Computed values

Al7BN8 [Cm], P_N defect, ordered alloy, 2a site coordinated by 1 B and 3 Al at an average distance of 1.83 Å
functional: r²SCAN
remark: this charge state isn't settled
shortest P–B separation, defect charge -2: 1.94 Å
magnitude of the P displacement from its lattice site for defect charge -2: 0.04 Å